Calculated properties

r²SCAN run on cubic rubidium lithium aluminum fluoride (Rb₂LiAlF₆) (Fm3̄m, #225) finished: electronic dielectric permittivity εel (r2SCAN meta-GGA) = 2.12
r2SCAN+U run on monoclinic MgB₂O₄ (Pc, #7) finished: theoretical bandgap = 7.25 eV